First-principles data

* half-Heusler SnPtZr: hybrid DFT (HSE06) calculated least direct gap 2.17 eV
* Bi2OTe2 [P4/nmm], (001) surface: r²SCAN+rVV10 ionization energy 5.19 eV
* Sb2OS2 [P-1]: HSE06+D3 formation energy -0.64 eV/atom
* Pd5Se2(111) [#15]: DFT (r2SCAN) work function 4.93 eV